r2SCAN predicts that monoclinic BaGe$_{3}$O$_{10}$Sc$_{2}$ (space group P2$_{1}$/m, #11) has an electron mass (along a) of 0.49 m_e, an electron mass (along b) of 0.60 m_e and an electron mass (normal to the ab plane) of 0.69 m_e.

r²SCAN+rVV10 predicts that orthorhombic Br$_{5}$CaK$_{2}$Na (space group Cmc2$_{1}$, #36) has an electron mass (along a) of 0.34 m_e, an electron mass (along c) of 0.43 m_e and an electron mass (along b) of 0.43 m_e.

r2SCAN predicts that monoclinic F$_{8}$Li$_{2}$NpSc (space group C2, #5) has an electron mass (along b) of 11 m_e, an electron mass (at 3° from [10−1]) of 14 m_e and an electron mass (at 22° from the normal to the ab plane) of 19 m_e.

r²SCAN+rVV10 gives ScKGeS4 (space group P2_1/m) an electron mass (along b) of 0.56 m_e, an electron mass (at 3° from a) of 1.3 m_e and an electron mass (at 3° from the normal to the ab plane) of 22 m_e.

r2SCAN predicts that monoclinic LiMgO$_{2}$Rb (space group C2/m, #12) has an electron mass (at 10° from [10−1]) of 0.41 m_e, an electron mass (along b) of 0.43 m_e and an electron mass (at 5° from [101]) of 0.47 m_e.

r2SCAN gives RbCdPdF6 (space group Imma) an electron mass (along c) of 1.2 m_e and an electron mass (along a) of 2.4 m_e.

r²SCAN+rVV10 predicts that triclinic Ga$_{2}$HgSSe$_{3}$ (space group P1, #1) has an electron mass (at 15° from [1−10]) of 0.14 m_e, an electron mass (at 13° from [110]) of 0.15 m_e and an electron mass (at 8° from the normal to the ab plane) of 0.24 m_e.

r²SCAN+rVV10 predicts that LiBr·2H2O (space group P21/c) has an electron mass (along b) of 0.42 m_e, an electron mass (at 11° from [101]) of 0.43 m_e and an electron mass (at 10° from [10−1]) of 0.47 m_e.

r²SCAN+rVV10 predicts that monoclinic Pu$_{2}$Te$_{6}$TiTl$_{3}$ (space group C2/m, #12) has an electron mass (at 8° from a) of 6.1 m_e, an electron mass (along b) of 8.7 m_e and an electron mass (at 8° from the normal to the ab plane) of 19 m_e.

r2SCAN predicts that TlAgCaF6 (space group P42nm) has an electron mass (in the ab plane) of 0.68 m_e and an electron mass (along c) of 0.65 m_e.

r2SCAN gives hexagonal P$_{3}$SmZn$_{3}$ (space group P6$_{3}$/mmc, #194) an electron mass (in the ab plane) of 0.38 m_e and an electron mass (along c) of 0.90 m_e.

r2SCAN gives orthorhombic BCuSSe (space group I2$_{1}$2$_{1}$2$_{1}$, #24) an electron mass (along b) of 0.39 m_e, an electron mass (along c) of 0.44 m_e and an electron mass (along a) of 0.50 m_e.

r²SCAN+rVV10 gives monoclinic C$_{14}$H$_{10}$BrN$_{3}$ (space group Cc, #9) an electron mass (at 2° from the normal to the bc plane) of 3.6 m_e, an electron mass (at 2° from c) of 9.6 m_e and an electron mass (along b) of 16 m_e.

r2SCAN predicts that rhombohedral MoNa$_{2}$Nb$_{2}$S$_{6}$ (space group R32, #155) has an electron mass (in the ab plane) of 0.70 m_e and an electron mass (along c) of 0.77 m_e.

r2SCAN predicts that trigonal ordered Cs$_{1.5}$Na$_{0.5}$BeH$_{4}$ (space group P$\bar{3}$m1, #164) has an electron mass (in the ab plane) of 0.89 m_e and an electron mass (along c) of 0.61 m_e.

r²SCAN+rVV10 predicts that trigonal AsCl$_{6}$CsHg (space group P312, #149) has an electron mass (in the ab plane) of 1.3 m_e and an electron mass (along c) of 1.8 m_e.

r²SCAN+rVV10 predicts that rhombohedral CaCl$_{6}$GeNa$_{2}$ (space group R3, #146) has an electron mass (in the ab plane) of 3.0 m_e and an electron mass (along c) of 1.8 m_e.

r2SCAN gives Sr2LuSbO6 (space group C2/m) an electron mass (along b) of 0.39 m_e and an electron mass (across that direction) of 0.42 m_e.

r2SCAN predicts that monoclinic Am$_{3}$O$_{6}$Ta (space group P2$_{1}$/c, #14) has an electron mass (at 9° from the normal to the ab plane) of 11 m_e, an electron mass (along b) of 11 m_e and an electron mass (at 9° from a) of 19 m_e.

r²SCAN+rVV10 gives trigonal Au$_{6}$CsRb$_{3}$S$_{5}$ (space group P31m, #157) an electron mass (in the ab plane) of 0.53 m_e and an electron mass (along c) of 0.93 m_e.

r2SCAN predicts that trigonal Cs$_{2}$O$_{7}$Pb$_{2}$Ti$_{2}$ (space group P$\bar{3}$m1, #164) has an electron mass (in the ab plane) of 0.74 m_e and an electron mass (along c) of 1.1 m_e.

r2SCAN predicts that BiB2O5H (space group P3_1) has an electron mass (in the ab plane) of 1.9 m_e and an electron mass (along c) of 0.92 m_e.

r²SCAN+rVV10 predicts that BaAs (space group Immm) has an electron mass (along b) of 0.32 m_e, an electron mass (along c) of 0.61 m_e and an electron mass (along a) of 0.62 m_e.

r²SCAN+rVV10 gives TbRbTe2 (space group R-3m) an electron mass (in the ab plane) of 0.41 m_e and an electron mass (along c) of 0.71 m_e.

r²SCAN+rVV10 gives monoclinic SSe (space group C2, #5) an electron mass (at 5° from c) of 0.47 m_e, an electron mass (along b) of 1.1 m_e and an electron mass (at 5° from the normal to the bc plane) of 2.1 m_e.

r²SCAN+U gives Ni6OF11 (space group Cm) an electron mass (along b) of 16 m_e.

r2SCAN gives monoclinic MoO$_{6}$PdSr$_{2}$ (space group C2/m, #12) an electron mass (at 11° from c) of 0.47 m_e, an electron mass (along b) of 0.55 m_e and an electron mass (at 11° from the normal to the bc plane) of 5.6 m_e.

r²SCAN+rVV10 predicts that monoclinic GePdTe$_{3}$ (space group C2/m, #12) has an electron mass (at 2° from c) of 0.22 m_e, an electron mass (along b) of 0.32 m_e and an electron mass (at 2° from the normal to the bc plane) of 0.71 m_e.

r²SCAN+rVV10 predicts that monoclinic GeLa$_{2}$S$_{5}$ (space group P2$_{1}$/c, #14) has an electron mass (along b) of 0.88 m_e, an electron mass (at 4° from c) of 2.1 m_e and an electron mass (at 4° from the normal to the bc plane) of 14 m_e.

r2SCAN predicts that rhombohedral CeNa$_{4}$Pu$_{3}$S$_{8}$ (space group R$\bar{3}$m, #166) has an electron mass (in the ab plane) of 12 m_e.

r2SCAN predicts that monoclinic Ba$_{2}$Bi$_{2}$O$_{13}$Si$_{4}$ (space group C2/c, #15) has an electron mass (at 13° from the normal to the bc plane) of 1.9 m_e, an electron mass (along b) of 4.2 m_e and an electron mass (at 13° from c) of 4.3 m_e.

r²SCAN+rVV10 predicts that monoclinic Br$_{2}$I$_{4}$Tl$_{2}$Zr (space group C2/m, #12) has an electron mass (along b) of 0.70 m_e, an electron mass (at 19° from c) of 1.2 m_e and an electron mass (at 19° from the normal to the bc plane) of 6.5 m_e.